DFT results

Crystal & Symmetry & Case & Theory & Remark & Result \\
\hline
FeWN$_2$ & P6$_3$/mmc & - & DFT-r2SCAN & - & cell volume per atom 9.8 Å³ per atom \\
RbKMnV2O7 & P42/mnm & - & r²SCAN+U & - & volumetric mass density 3.10 g/cm3; ΔE vs. competing phases 1 meV/atom \\
V$_2$SbO$_6$ & P4$_2$/mnm & - & DFT-HSE06 & - & mean AM spin splitting at the HSE06 level 0.019 eV \\
SrMg$_4$O$_5$ & P2$_1$/m & - & DFT-r2SCAN & - & volumetric mass density 3.80 g/cm3; ΔE vs. competing phases 109 meV/atom; crystal binding energy relative to isolated atoms 5.15 eV per atom \\
Sc$_2$S$_3$ (discandium trisulfide) & Fddd & - & r²SCAN+rVV10 & - & magnetization M 0.00 μ_B/atom \\
Zr3FeB4 & Pmmm & no spin & DFT-r2SCAN & - & volumetric mass density 6.57 g/cm3; crystal binding energy relative to isolated atoms 6.55 eV per atom; DOS at E$_F$ 0.335 per eV per atom \\
Sr$_3$PbTe$_4$ & Pm$\bar{3}$m & - & r²SCAN+rVV10 & - & magnetization M 0.00 μ_B/atom \\
ZnAl$_2$SiO$_6$ & P2$_1$/c & - & DFT-r2SCAN & - & ΔE$_f$ -2.84 eV per atom \\
Cs3LiAg2Bi2 & C2/m & (100) surface & DFT-r2SCAN & - & E$_{surf}$ 0.22 J m-2 \\
SrFe6Sb & C2/m & - & DFT-r2SCAN & - & volumetric mass density 6.16 g/cm3; ΔE vs. competing phases 69 meV/atom; crystal binding energy relative to isolated atoms 4.26 eV per atom; DOS at E$_F$ 0.61 per eV per atom \\
Mn$_2$VS$_3$ & Pbcm & - & r²SCAN+rVV10 & - & volumetric mass density 4.34 g/cm3; ΔE vs. competing phases 6 meV/atom; crystal binding energy relative to isolated atoms 4.69 eV per atom \\
Mo3MnIr12 & P-6m2 & - & DFT-r2SCAN & the magnetic order is undecided & magnetization M 0.00 μ_B/atom \\